a-InGaZnO4, In atom (with a share of the trapped electrons; neighbours O at 2.16, 2.18, 2.43 and 2.59 Å; nearest metal Ga at 2.75 Å; 1.73 Å from the defect) at an O vacancy holding one H (charge -1; as H on metal; the missing O was bonded to 1 In, 1 Ga and 1 Zn; nearest metals Ga at 1.4 Å, In at 1.7 Å, Zn at 2.2 Å, Zn at 3.3 Å and In at 3.5 Å) / HSE06 ΔSCF on r²SCAN geometries (remark: not checked against measurements; a learned potential made the glass; metals trap two of the electrons, and in HSE06 such forms are almost never as stable as charge +1; without the cell's charged background, about 0.2 eV higher per unit of positive charge) / In 3d core-level shift (CLS) from the mean In binding energy in the pristine film -0.14 eV